formula  system  theory  remark  Bader atomic charge q(O) in the electronic ground state [e]  net Bader charge of the core-ionized oxygen atom, core-hole charge included [e]  core-hole-induced increase in the adsorbate's Bader electron count (overestimates CT)
dehydrated a-SiO₂ (strained, exposed Si sites, 1.4 free OH nm⁻²)  O atom (bonded to H and S; donating an H bond to O) of intact adsorbed MeSO3H, at a coverage of 0.69/nm²  r²SCAN on r²SCAN+rVV10 geometries  one small patch, and a learned potential made the glass; the surface is metastable, as it has a lower form; at best metastable, as a reacted form is lower  -1.35  -0.82  0.13